According to PET-MAD-S 1.6 (machine-learned potential), hexagonal LaPdAs [No. 187] has an elastic constant C44 of 34.65 GPa, a νH of 0.303, a vL (polycrystal) of 4.120 km s⁻¹, a transverse acoustic velocity vT in polycrystalline form of 2.188 km s⁻¹ and a Debye characteristic temperature from elastic data of 258.1 K. According to SevenNet-l3i5 (machine-learned potential), Y2NiZn [P4/mmm] has an elastic constant C44 of 2.37 GPa, a νH of 0.432, a vL (polycrystal) of 3.684 km s⁻¹, a transverse acoustic velocity vT in polycrystalline form of 1.274 km s⁻¹ and a Debye characteristic temperature from elastic data of 155.8 K.